| Formula | System | Theory | Remark | net Ir deposition per ALD cycle at 200 °C [atoms/nm²] | net Ir deposition per ALD cycle at 400 °C [atoms/nm²] |
|---|---|---|---|---|---|
| two-step (AB) thermal ALD of Ir on single-crystal Ir(111), A = IrH(PF<sub>3</sub>)<sub>4</sub>, B = CH<sub>3</sub>OH | doses: 10 Pa for 2 s then 100 Pa for 10 s, with 5 s purges | a mean-field microkinetic model on rev-vdW-DF2 (worse than guessing on published processes) | this model missed its lab check; no growth of Ir, with solid C favoured; that may be false, as this functional puts deposition too far uphill; not yet steady | 0.00 | 0.0055 |